Simulation summary

Calculations on SnSc2Se4 in Fd-3m, cubic with r2SCAN+rVV10 yield a nearest neighbours (Sc–Se) of 2.72 Å and a nearest neighbours (Sn–Se) of 2.78 Å.
With DFT-r2SCAN, we obtain for Co2Sc5As in I4/mcm, tetragonal a nearest neighbours (Co–Co) of 2.25 Å, a nearest neighbours (Sc–Co) of 2.67 Å and a nearest neighbours (Sc–As) of 2.87 Å.
Calculations on Ca2MgZn5 in Cmcm with DFT-r2SCAN yield a nearest neighbours (Zn–Zn) of 2.52 Å, a nearest neighbours (Mg–Zn) of 2.70 Å and a nearest neighbours (Ca–Zn) of 3.05 Å.
With DFT-r2SCAN, we obtain for CoCrP2 in Pmn21, orthorhombic a nearest neighbours (Cr–P) of 2.25 Å and a nearest neighbours (Co–P) of 2.29 Å.